First-principles data

amorphous InGaZnO4 (cooled at 3 K/ps), Zn atom (neighbours O at 1.82, 1.91 and 1.98 Å; nearest metal Ga at 2.78 Å; 2.32 Å from the defect) at an O vacancy (charge +2; the missing O was bonded to 1 In, 1 Ga and 1 Zn; nearest metals Ga at 2.2 Å, In at 2.3 Å, Zn at 2.3 Å, Zn at 2.7 Å and Zn at 3.2 Å) by DFT-r2SCAN (remark: such values missed their lab check; a learned potential made the glass) -> quadrupole coupling C_Q of ⁶⁷Zn 50.4 MHz, field-gradient asymmetry η 0.62